amorphous SiO2 film surface with an areal OH density of 4.1/nm², reaction O-H* + Hf(MeCp)2Me2 → O-Hf(MeCp)2Me* + CH4 (Hf(MeCp)2Me2 = dimethylbis(methylcyclopentadienyl)hafnium), A = 1.45 nm², P = 10 Pa / transition-state theory on ωB97M-V//r²SCAN+rVV10 (remark: r2SCAN+rVV10 missed its lab check on sticking probabilities; one patch of a glass that a learned potential made; the slab has a lower form) / Arrhenius activation energy Ea with the adsorbed state as initial state, T = 250 °C: 0.58 eV / base-10 logarithm of the unimolecular rate constant from the adsorbed state in s⁻¹ at 250 °C: 5.5 / log10 of the rate constant of the reverse reaction in s⁻¹ at 250 °C: -11.8 / base-10 logarithm of the reactive sticking coefficient, 250 °C: -2.2
amorphous HfO2 film surface with an areal OH density of 6.7/nm², reaction O-H* + WF6 → O-WF5* + HF, A = 1.19 nm², P = 10 Pa / transition-state theory on rev-vdW-DF2//r²SCAN+rVV10 (remark: this method missed its lab check on sticking probabilities; a higher saddle may lie on the way; a lower path may exist; includes a rearrangement of the surface; one patch of a glass that a learned potential made) / Arrhenius activation energy Ea with the adsorbed state as initial state, T = 250 °C: 0.92 eV / base-10 logarithm of the unimolecular rate constant from the adsorbed state in s⁻¹ at 250 °C: 3.9
amorphous Si3N4 surface with 4.3 NH2 nm⁻² and 4.3 NH nm⁻², reaction N-H* + HfCp(NMe2)3 → N-Hf(C5H5)(NMe2)2* + HNMe2 (HfCp(NMe2)3 = (cyclopentadienyl)tris(dimethylamido)hafnium) at a full inhibitor layer of butanal (bound by butanal → C4H8O*; 0.9 per nm²), A = 1.16 nm², P = 10 Pa / transition-state theory on HSE06-D3(BJ)//r²SCAN+rVV10 (remark: not checked against measurements; its edge-sharing tetrahedra may be unusually reactive; one patch of a glass that a learned potential made; the slab has a lower form; with estimated vibrations) / Arrhenius activation energy Ea with the adsorbed state as initial state, T = 250 °C: 0.72 eV / base-10 logarithm of the unimolecular rate constant from the adsorbed state in s⁻¹ at 250 °C: 4.1 / log10 of the rate constant of the reverse reaction in s⁻¹ at 250 °C: 8.6 / base-10 logarithm of the reactive sticking coefficient, 250 °C: -3.8
clean W(110), reaction [C2H3O2]* + Mo(CO)6 → [C2H3O2]Mo(CO)5* + CO at a full inhibitor layer of acetic acid (bound by AcOH → C2H3O2* + ½ H2; 7.4 per nm²), less one molecule per cell,, A = 1.48 nm², P = 10 Pa / transition-state theory on optB88-vdW//r²SCAN+rVV10 (remark: not checked against measurements; a lower path may exist; with estimated vibrations) / Arrhenius activation energy Ea with the adsorbed state as initial state, T = 250 °C: 1.91 eV / base-10 logarithm of the unimolecular rate constant from the adsorbed state in s⁻¹ at 250 °C: -8.4 / log10 of the rate constant of the reverse reaction in s⁻¹ at 250 °C: 3.7 / base-10 logarithm of the reactive sticking coefficient, 250 °C: -21.5